{"compound": "MgScCu", "space_group": "P-62m", "method": "optB86b-vdW", "formation energy per atom [eV per atom]": -0.16}
{"compound": "Nb2WRuC4", "space_group": "P3m1", "method": "DFT-LDA", "formation energy per atom [eV per atom]": -0.04}
{"compound": "ordered PdIn0.5Ga0.5", "space_group": "P4/mmm", "method": "hybrid DFT (HSE06)", "formation energy per atom [eV per atom]": -0.73}
{"compound": "TaVNbRu", "space_group": "P4mm", "method": "hybrid DFT (HSE06)", "formation energy per atom [eV per atom]": -0.32}